[rev-vdW-DF2] VZrPt2S8 in P3m1, at 1 GPa: density of states N(E) averaged over approximately E_F ± 0.4 eV = 0.313 states/eV per atom, spin polarization P close to the Fermi level = 58.30 %, largest atomic spin magnetic moment = 1.213 μ_B
[DFT-PBEsol] CrCs4GeBr12 in R-3m, rhombohedral, -1.5% uniaxial strain along [0001]: density of states N(E) averaged over approximately E_F ± 0.4 eV = 0.762 states/eV per atom, spin polarization P close to the Fermi level = 30.29 %, largest atomic spin magnetic moment = 2.160 μ_B, total energy per atom referenced to zero strain = 0.468 meV per atom, uniaxial stress σ (positive in tension) = -0.299 GPa
[MS2] spinel Co3Se4 in Fd-3m: density of states N(E) averaged over approximately E_F ± 0.4 eV = 0.740 states/eV per atom
[rev-vdW-DF2] ReMo4S6Te4 in R3m, rhombohedral: density of states N(E) averaged over approximately E_F ± 0.4 eV = 0.285 states/eV per atom
[BEEF-vdW] In4AgNi7 in Imm2, orthorhombic, at 10 GPa: density of states N(E) averaged over approximately E_F ± 0.4 eV = 0.634 states/eV per atom
[DFT-r2SCAN] BaPdRhGe2 in F222: density of states N(E) averaged over approximately E_F ± 0.4 eV = 0.519 states/eV per atom
[rev-vdW-DF2+SOC] Ni2PtRu3 in Pmma, orthorhombic: density of states N(E) averaged over approximately E_F ± 0.4 eV = 1.434 states/eV per atom
[MVS] BiIn3Cu4 in C2/c, monoclinic: density of states N(E) averaged over approximately E_F ± 0.4 eV = 0.330 states/eV per atom